Calculated properties

DFT-PBEsol run on RuAl2Co (Fm-3m) (remark: doubtful) finished: average DOS within approximately ±0.2 eV of the Fermi level = 0.503 states/eV per atom
MEAM (force field) run on α-titanium (P63/mmc), +1% biaxial (0001) strain at constant perpendicular cell length finished: E_strain = 2.795 meV per atom, mean in-plane stress (negative in compression) = 2.521 GPa